Q: What does r2SCAN give for wurtzite ZnS with Mg on 33.3% of the cation sites (stress-free, one quasi-random Zn32Mg16S48 cell, single domain) (remark: not checked against measurements)?
A: The e33 piezoelectric coefficient is 0.33 C m⁻², the e31 piezoelectric coefficient is -0.19 C m⁻², the e15 piezoelectric coefficient is -0.15 C m⁻² and the piezoelectric modulus e31,f of a laterally clamped film is -0.31 C m⁻².

Task: estimate the PBEsol result for polar orthorhombic (Pca21) Hf0.5Zr0.5O2 with Mg on 6.25% of the cation sites and Nb on 12.5% of the cation sites (fully relaxed (zero stress), one Hf13Zr13Nb4Mg2O64 SQS realization, single ferroelectric domain, Voigt axes 1 ∥ long lattice vector and 3 ∥ P counted from fluorite) (remark: not checked against measurements).
Answer: e33 piezoelectric coefficient -1.47 C m⁻², e31 piezoelectric coefficient -2.09 C m⁻², e32 piezoelectric coefficient -1.74 C m⁻², e15 piezoelectric coefficient -0.27 C m⁻² and e24 piezoelectric coefficient 0.75 C m⁻²

Task: estimate the r2SCAN result for polar orthorhombic (Pca21) HfO2 with S on 6.25% of the anion sites (stress-free, Hf32O60S4 cell, single domain, axis 1 the long one and 3 along the polarization as counted from fluorite) (remark: not checked against measurements).
Answer: e33 piezoelectric coefficient -1.64 C m⁻², e31 piezoelectric coefficient -1.44 C m⁻², e32 piezoelectric coefficient -1.79 C m⁻², e15 piezoelectric coefficient -0.33 C m⁻² and e24 piezoelectric coefficient 0.49 C m⁻²

Task: estimate the r2SCAN+rVV10 result for Na-In co-doped wurtzite ZnO with 25% Na and 25% In on the cation sites (zero stress, one Zn24Na12In12O48 special quasirandom structure (SQS), single-domain) (remark: not checked against measurements; functionals disagree widely).
Answer: e33 piezoelectric coefficient 2.47 C m⁻²

Task: estimate the PBEsol result for polar orthorhombic (Pca21) ZrO2 with Sr on 3.12% of the cation sites and Nb on 6.25% of the cation sites (stress-free, one quasi-random Zr29Nb2SrO64 cell, single domain, axis 1 the long one and 3 along the polarization as counted from fluorite) (remark: not checked against measurements).
Answer: e33 piezoelectric coefficient -1.57 C m⁻², e31 piezoelectric coefficient -1.81 C m⁻², e32 piezoelectric coefficient -1.84 C m⁻², e15 piezoelectric coefficient -0.25 C m⁻² and e24 piezoelectric coefficient 0.86 C m⁻²

Task: estimate the HSE06 result for polar orthorhombic (Pca21) ZrO2 with Si on 3.12% of the cation sites and Ti on 3.12% of the cation sites (fully relaxed (zero stress), one Zr30SiTiO64 SQS realization, single ferroelectric domain, Voigt axes 1 ∥ long lattice vector and 3 ∥ P counted from fluorite) (remark: not checked against measurements; the polar phase is strongly distorted; functionals disagree widely).
Answer: e33 piezoelectric coefficient -1.67 C m⁻²

Task: estimate the LDA result for Pca2₁ Hf0.25Zr0.75O2 with 6.25% Ca on cation sites, compensated by vacancies on 3.12% of O sites (fully relaxed (zero stress), one Zr23Hf7Ca2O62 SQS realization, single ferroelectric domain, Voigt axes 1 ∥ long lattice vector and 3 ∥ P counted from fluorite) (remark: not checked against measurements).
Answer: e33 piezoelectric coefficient -1.37 C m⁻², e31 piezoelectric coefficient -0.41 C m⁻², e32 piezoelectric coefficient -1.57 C m⁻², e15 piezoelectric coefficient -0.04 C m⁻² and e24 piezoelectric coefficient 0.69 C m⁻²

Q: What does HSE06 give for polar orthorhombic (Pca21) HfO2 with Ba on 6.25% of the cation sites and Ta on 12.5% of the cation sites (fully relaxed (zero stress), one Hf26Ta4Ba2O64 SQS realization, single ferroelectric domain, Voigt axes 1 ∥ long lattice vector and 3 ∥ P counted from fluorite) (remark: not checked against measurements)?
A: The e33 piezoelectric coefficient is -1.86 C m⁻², the e31 piezoelectric coefficient is -3.21 C m⁻², the e32 piezoelectric coefficient is -2.24 C m⁻², the e15 piezoelectric coefficient is -0.54 C m⁻² and the e24 piezoelectric coefficient is 0.30 C m⁻².

Task: estimate the HSE06 result for polar orthorhombic (Pca21) ZrO2 with Al on 3.12% of the cation sites and V on 3.12% of the cation sites (stress-free, one quasi-random Zr30AlVO64 cell, single domain, axis 1 the long one and 3 along the polarization as counted from fluorite) (remark: not checked against measurements).
Answer: e33 piezoelectric coefficient -1.66 C m⁻², e31 piezoelectric coefficient -2.73 C m⁻², e32 piezoelectric coefficient -1.92 C m⁻², e15 piezoelectric coefficient -0.58 C m⁻² and e24 piezoelectric coefficient 0.84 C m⁻²

Task: estimate the r2SCAN result for polar orthorhombic (Pca21) HfO2 with Si on 6.25% of the cation sites and Ti on 6.25% of the cation sites (fully relaxed (zero stress), one Hf28Si2Ti2O64 SQS realization, single ferroelectric domain, Voigt axes 1 ∥ long lattice vector and 3 ∥ P counted from fluorite) (remark: not checked against measurements; the polar phase is strongly distorted).
Answer: e33 piezoelectric coefficient -2.97 C m⁻², e31 piezoelectric coefficient -3.56 C m⁻², e32 piezoelectric coefficient -1.24 C m⁻², e15 piezoelectric coefficient -0.45 C m⁻² and e24 piezoelectric coefficient 0.56 C m⁻²

Q: What does LDA give for orthorhombic Pca2_1 Hf0.5Zr0.5O2:Ca (3.12% of cation sites) with compensating vacancies on 1.56% and additional uncompensated vacancies on 1.56% of the O sites (fully relaxed (zero stress), one Zr16Hf15CaO62 SQS realization, single ferroelectric domain, Voigt axes 1 ∥ long lattice vector and 3 ∥ P counted from fluorite) (remark: not checked against measurements)?
A: The e33 piezoelectric coefficient is -1.26 C m⁻², the e31 piezoelectric coefficient is -0.70 C m⁻², the e32 piezoelectric coefficient is -1.20 C m⁻², the e15 piezoelectric coefficient is 0.03 C m⁻² and the e24 piezoelectric coefficient is 0.83 C m⁻².

Q: What does HSE06 give for Pca2₁ Hf0.75Zr0.25O2 with 6.25% Ba on cation sites, compensated by vacancies on 3.12% of O sites (fully relaxed (zero stress), one Hf23Zr7Ba2O62 SQS realization, single ferroelectric domain, Voigt axes 1 ∥ long lattice vector and 3 ∥ P counted from fluorite) (remark: not checked against measurements)?
A: The e33 piezoelectric coefficient is -1.39 C m⁻², the e31 piezoelectric coefficient is -1.87 C m⁻², the e32 piezoelectric coefficient is -1.89 C m⁻², the e15 piezoelectric coefficient is -0.50 C m⁻² and the e24 piezoelectric coefficient is 0.36 C m⁻².

Q: What does r2SCAN+rVV10 give for Pca2₁ ZrO2 with 12.5% Al on cation sites, compensated by vacancies on 3.12% of O sites ((001) film, +2% biaxial strain, Zr28Al4O62 SQS cell, single domain, axis 1 = long axis, axis 3 ∥ P (fluorite reference)) (remark: not checked against measurements; the polar phase is strongly distorted; a more distorted form of the stress-free polar phase is lower)?
A: The e33 piezoelectric coefficient is -2.82 C m⁻², the e31 piezoelectric coefficient is -1.94 C m⁻², the e32 piezoelectric coefficient is -1.53 C m⁻², the e15 piezoelectric coefficient is 0.12 C m⁻² and the e24 piezoelectric coefficient is 0.79 C m⁻².

Task: estimate the PBEsol result for polar orthorhombic (Pca21) Hf0.5Zr0.5O2 with Gd on 12.5% of the cation sites and F on 6.25% of the anion sites (fully relaxed (zero stress), one Hf14Zr14Gd4O60F4 SQS realization, single ferroelectric domain, Voigt axes 1 ∥ long lattice vector and 3 ∥ P counted from fluorite) (remark: not checked against measurements).
Answer: e33 piezoelectric coefficient -1.30 C m⁻², e31 piezoelectric coefficient -1.24 C m⁻², e32 piezoelectric coefficient -1.34 C m⁻², e15 piezoelectric coefficient -0.17 C m⁻² and e24 piezoelectric coefficient 0.67 C m⁻²

Task: estimate the r2SCAN result for polar orthorhombic (Pca21) HfO2 with Mg on 3.12% of the cation sites and Mo on 3.12% of the cation sites (fully relaxed (zero stress), one Hf30MgMoO64 SQS realization, single ferroelectric domain, Voigt axes 1 ∥ long lattice vector and 3 ∥ P counted from fluorite) (remark: not checked against measurements).
Answer: e33 piezoelectric coefficient -1.46 C m⁻², e31 piezoelectric coefficient -2.58 C m⁻², e32 piezoelectric coefficient -1.69 C m⁻², e15 piezoelectric coefficient -0.40 C m⁻² and e24 piezoelectric coefficient 0.64 C m⁻²

Task: estimate the LDA result for wurtzite-structure ZnO with 8.33% of its cation sites occupied by Cd ((0001) layer biaxially strained by -1%, one quasi-random Zn44Cd4O48 structure, one polar domain) (remark: not checked against measurements).
Answer: e33 piezoelectric coefficient 1.24 C m⁻², e31 piezoelectric coefficient -0.77 C m⁻², e15 piezoelectric coefficient -0.58 C m⁻² and piezoelectric modulus e31,f of a laterally clamped film -1.41 C m⁻²

Task: estimate the PBEsol result for Ca-Si co-doped wurtzite GaN with 16.7% Ca and 16.7% Si on the cation sites ((0001) layer biaxially strained by 0%, one quasi-random Ga32Ca8Si8N48 structure, one polar domain) (remark: not checked against measurements).
Answer: e33 piezoelectric coefficient 0.76 C m⁻², e31 piezoelectric coefficient -0.46 C m⁻², e15 piezoelectric coefficient -0.31 C m⁻² and piezoelectric modulus e31,f of a laterally clamped film -0.73 C m⁻²

Q: What does r2SCAN+rVV10 give for wurtzite-structure ZnO with 25% of its cation sites occupied by Ca ((0001) layer biaxially strained by +2%, one quasi-random Zn36Ca12O48 structure, one polar domain) (remark: not checked against measurements)?
A: The e33 piezoelectric coefficient is 1.95 C m⁻², the e31 piezoelectric coefficient is -0.52 C m⁻², the e15 piezoelectric coefficient is -0.35 C m⁻² and the piezoelectric modulus e31,f of a laterally clamped film is -2.00 C m⁻².

Q: What does r2SCAN give for wurtzite Zn0.67Mg0.33O with Sr on 16.7% of the cation sites (stress-free, one quasi-random Zn24Mg16Sr8O48 cell, single domain) (remark: not checked against measurements)?
A: The e33 piezoelectric coefficient is 1.42 C m⁻², the e31 piezoelectric coefficient is -0.56 C m⁻², the e15 piezoelectric coefficient is -0.52 C m⁻² and the piezoelectric modulus e31,f of a laterally clamped film is -1.36 C m⁻².

Q: What does r2SCAN give for scandium-doped wurtzite ZnO (12.5% of the cation sites) with 6.25% compensating cation vacancies (zero stress, one Zn39Sc6O48 special quasirandom structure (SQS), single-domain) (remark: not checked against measurements)?
A: The e33 piezoelectric coefficient is 1.57 C m⁻², the e31 piezoelectric coefficient is -0.43 C m⁻², the e15 piezoelectric coefficient is -0.34 C m⁻² and the piezoelectric modulus e31,f of a laterally clamped film is -1.39 C m⁻².

Task: estimate the LDA result for orthorhombic Pca2_1 ZrO2:Sr (3.12% of cation sites) with compensating vacancies on 1.56% and additional uncompensated vacancies on 1.56% of the O sites (fully relaxed (zero stress), one Zr31SrO62 SQS realization, single ferroelectric domain, Voigt axes 1 ∥ long lattice vector and 3 ∥ P counted from fluorite) (remark: not checked against measurements).
Answer: e33 piezoelectric coefficient -1.86 C m⁻², e31 piezoelectric coefficient -0.78 C m⁻², e32 piezoelectric coefficient -1.65 C m⁻², e15 piezoelectric coefficient -0.08 C m⁻² and e24 piezoelectric coefficient 0.76 C m⁻²

Q: What does HSE06 give for wurtzite ZnS with Mg on 50% of the cation sites (stress-free, one quasi-random Zn24Mg24S48 cell, single domain) (remark: not checked against measurements)?
A: The e33 piezoelectric coefficient is 0.40 C m⁻², the e31 piezoelectric coefficient is -0.20 C m⁻², the e15 piezoelectric coefficient is -0.15 C m⁻² and the piezoelectric modulus e31,f of a laterally clamped film is -0.35 C m⁻².

Task: estimate the LDA result for Pca2₁ HfO2 with 6.25% Na on cation sites, compensated by vacancies on 4.69% of O sites (fully relaxed (zero stress), one Hf30Na2O61 SQS realization, single ferroelectric domain, Voigt axes 1 ∥ long lattice vector and 3 ∥ P counted from fluorite) (remark: not checked against measurements; the polar phase is strongly distorted; functionals disagree widely).
Answer: e33 piezoelectric coefficient 0.74 C m⁻²

Task: estimate the PBEsol result for Pca2₁ Hf0.5Zr0.5O2 with 12.5% Ho on cation sites, compensated by vacancies on 3.12% of O sites (fully relaxed (zero stress), one Hf14Zr14Ho4O62 SQS realization, single ferroelectric domain, Voigt axes 1 ∥ long lattice vector and 3 ∥ P counted from fluorite) (remark: not checked against measurements; functionals disagree widely).
Answer: e33 piezoelectric coefficient -0.63 C m⁻²